Computed values

DFT (PBEsol) gives LiRuO3 (R-3c) a volume of 9.5 Å³ per atom.

RS-DDH predicts that C16H6Cl2N4 (P21/c) (at 2 GPa) has a calculated smallest direct gap of 2.757 eV.

MACE-MPA-0 (machine-learned potential) gives TiSi3VC5 (No. 156) an elastic constant C44 of 55.23 GPa, a Poisson's ratio (Hill average) of 0.303, a longitudinal speed of sound in a polycrystal of 8.833 km/s, a transverse speed of sound in a polycrystal of 4.692 km/s and an elastic Debye temperature of 697.0 K.

MACE-MPA-0 (machine-learned potential) gives Mg2Zn3Se4Te (No. 44) a volume of 26.3 Å³ per atom.

hybrid DFT (HSE06) gives Pd5Hg (No. 12) a density of states within about 0.2 eV of the Fermi level of 0.862 states/eV per atom.

PBEsol+DMFT gives WMn2AlB4 (No. 47) (on the lattice of CrMn2AlB4) a calculated band gap of 0.00 eV.

HSE06+D3 predicts that Bi4As2Te3 (No. 164) has a calculated band gap of 0.46 eV.

MS1 predicts that dititanium carbide (No. 164) has a calculated band gap of 0.00 eV.

WC predicts that YHfFe2CGe2 (Cm) has a density of states within about 0.2 eV of the Fermi level of 0.512 states/eV per atom.

SevenNet-l3i5 (machine-learned potential) gives Na4GaCl5 (No. 12) (+2% biaxial strain in the (001) plane, other dimensions held) an energy relative to the unstrained cell of 3.177 meV/atom and a mean in-plane stress, positive in tension of 0.992 GPa.

r2SCAN+rVV10 predicts that α-SnSe (Pnma) (+3.6% shear strain between [100] and [010]) has a hole mass (harmonic mean over directions) of 0.317 m_e, a median energy of the optical transitions of 3.121 eV, an energy relative to the unstrained cell of 1.825 meV/atom and a shear stress of 0.594 GPa. Measurements on unstrained SnSe (orthorhombic, Pnma) find a hole mass of 0.15 m_e (density-of-states).

hybrid DFT (HSE06) gives Nb3S2 (No. 139) a density of states within about 0.2 eV of the Fermi level of 0.377 states/eV per atom.